DFT results

rhombohedral cesium sodium titanium fluoride Cs2NaTi3F12 (space group R-3m) / HSE06 hybrid DFT / calculated least direct gap: 3.19 eV
monoclinic silver indium zirconium selenide AgInZrSe3 (space group P21/m) / r2SCAN+rVV10 / electron mass (along b): 0.61 m_e / electron mass (at 6° from [101]): 3.4 m_e / electron mass (at 12° from [10−1]): 20 m_e